BiScO4 (space group P2/c) | a calculation of effective masses (r2SCAN on HSE06's structure, without spin-orbit coupling) | conduction-band density of states effective mass 0.45 m_e | hole density-of-states effective mass 5.58 m_e | average hole effective mass 3.07 m_e | closest approach in energy of the next band to the lowest conduction band in the vicinity of the CBM 1.49 eV | effective electron mass mn* in the direction of lowest mass 0.37 m_e | maximum directional electron effective mass 0.77 m_e
Hf2Ti2C3 (space group C2/m, no. 12) | r2SCAN+rVV10 | compression modulus 199 GPa